Q: What does HSE06 give for InTaTe4 (space group P2/c)?
A: The formation energy is -0.23 eV per atom.

Q: What does r²SCAN+D3(BJ) give for tetragonal CdGeK2O4 (space group I-4, No. 82)?
A: The formation energy is -1.80 eV per atom.

Task: estimate the HSE06+D3(BJ) result for monoclinic ordered SbScSe0.5S1.5Te (space group Cm, No. 8).
Answer: formation energy -1.11 eV per atom

Q: What does BEEF-vdW give for orthorhombic ordered ZnS0.6Te0.4 (space group Imm2, No. 44)?
A: The formation energy is -0.67 eV per atom.

Task: estimate the HSE06 result for tetragonal CaRhSi3 (space group I4mm, No. 107) (remark: doubtful: it includes the strain energy of another functional's geometry).
Answer: formation energy -0.67 eV per atom

Task: estimate the r²SCAN result for rhombohedral As5GaIn6N2 (space group R3m, No. 160).
Answer: formation energy -0.15 eV per atom

Task: estimate the GGA-PBEsol result for orthorhombic ordered Ba0.5Ca0.5ZnGe (space group Imm2, No. 44).
Answer: formation energy -0.50 eV per atom

Task: estimate the OFR2 result for BaAuGe (space group P63/mmc) (remark: doubtful: it includes the strain energy of another functional's geometry).
Answer: formation energy -0.69 eV per atom